DFT results

formula & space group & system & experimental value & theory & remark & result \\
\hline
ordered Cd$_{0.5}$Zn$_{0.5}$Te & #156 & - & - & PBEsol & - & orientationally averaged effective hole mass (harmonic average) 0.182 m_e; isotropic shear modulus μ (Hill approximation) 17.50 GPa; VRH Young's modulus 46.43 GPa; second-order elastic constant C$_{11}$ 67.42 GPa; second-order elastic constant C$_{12}$ 33.87 GPa \\
TiWO$_5$ & #107 & lattice fixed to that of SnWO$_5$ & - & PBE & doubtful & orientationally averaged effective hole mass (harmonic average) 1.590 m_e \\
BiLiOS & P4/nmm & - & - & r²SCAN & doubtful & orientationally averaged effective hole mass (harmonic average) 0.946 m_e \\
LaSi$_2$NbO$_8$ & #119 & lattice fixed to that of YSi$_2$NbO$_8$ & - & TASK & doubtful & orientationally averaged effective hole mass (harmonic average) 1.045 m_e \\
InGaPAs & #24 & - & - & PBE & doubtful: the gap is so narrow that the bands may be inverted & orientationally averaged effective hole mass (harmonic average) 0.052 m_e \\
NbS$_2$Cl$_2$ & #12 & under uniaxial strain of -1.2% in the [001] direction & - & PBE & doubtful & orientationally averaged effective hole mass (harmonic average) 2.203 m_e \\
CaH2O2 & P-3m1 & - & - & revTPSS & - & orientationally averaged effective hole mass (harmonic average) 1.245 m_e \\
BaCaSn$_2$O$_6$ & #123 & - & - & PBE & doubtful & orientationally averaged effective hole mass (harmonic average) 1.039 m_e \\
SnSrTi2O6 & Fm-3m & - & - & LDA & doubtful & orientationally averaged effective hole mass (harmonic average) 0.658 m_e \\
ordered Hf$_{0.5}$Ti$_{0.5}$S$_3$ & - & two-dimensional structure & - & PBE & - & orientationally averaged effective hole mass (harmonic average) 0.440 m_e \\
elpasolite Cs2LiLaCl6 & Fm-3m & +0.75% shear strain between [001] and [110] & - & r²SCAN & doubtful & orientationally averaged effective hole mass (harmonic average) 1.874 m_e \\
orthorhombic La$_2$Ti$_2$O$_7$ & #36 & under +1.2% shear between [010] and [100] & - & r2SCAN+SOC & doubtful & orientationally averaged effective hole mass (harmonic average) 3.542 m_e \\
TaVSe$_5$ & #6 & - & - & GLLB-SC & - & orientationally averaged effective hole mass (harmonic average) 1.302 m_e \\
t-HfO$_2$ & - & - & - & PBE & doubtful & orientationally averaged effective hole mass (harmonic average) 1.263 m_e \\
berlinite AlPO4 & P3121 & -2% biaxial strain in the (0001) plane & - & PBE & doubtful & orientationally averaged effective hole mass (harmonic average) 4.139 m_e \\
GeCS4 & I-4 & - & - & WC & - & orientationally averaged effective hole mass (harmonic average) 0.466 m_e \\
ordered GaTe$_{0.25}$Se$_{0.75}$ & #156 & under uniaxial strain of -1.5% in the [1-100] direction & - & PBE+D4 & - & orientationally averaged effective hole mass (harmonic average) 0.198 m_e \\
TlYS$_2$ & #166 & lattice fixed to that of TlBiS$_2$ & - & r²SCAN & - & orientationally averaged effective hole mass (harmonic average) 0.369 m_e \\
Sn$_3$ZnO$_4$ & #42 & - & - & PBE+D3(BJ) & doubtful & orientationally averaged effective hole mass (harmonic average) 1.211 m_e \\
cubic KNbO$_3$ & - & lattice fixed to that of RbNbO$_3$ & - & WC & doubtful & orientationally averaged effective hole mass (harmonic average) 1.498 m_e \\
Sc$_2$In$_3$AlN$_6$ & #6 & under uniaxial strain of -1% in the [100] direction & - & PBEsol & - & orientationally averaged effective hole mass (harmonic average) 0.670 m_e; strain-induced change in total energy 1.110 meV per atom; uniaxial tensile stress (negative in compression) -3.010 GPa \\
cubic GaP & - & +2% biaxial strain parallel to (110), zero out-of-plane strain & unstrained GaP (F-43m): hole mass 0.5 m_e (mean value) & GLLB-SC & - & orientationally averaged effective hole mass (harmonic average) 0.229 m_e \\
ordered Zr$_{0.75}$Ti$_{0.25}$O$_2$ & #121 & - & - & PBE & - & orientationally averaged effective hole mass (harmonic average) 1.665 m_e \\
Rb$_2$S & #62 & - & - & mBJ & - & orientationally averaged effective hole mass (harmonic average) 2.485 m_e \\